Q: What does r2SCAN+rVV10//rev-vdW-DF2 give for cleavage of iodine from surface-bound SiHI₂, with SiHI and I both staying adsorbed, on CoSi₂(111) terminated by silicon (remark: the same calculation in rev-vdW-DF2 missed its lab check; the top lies below the separated reactants or products)?
A: The activation barrier relative to the adsorbed reactant is -0.10 eV.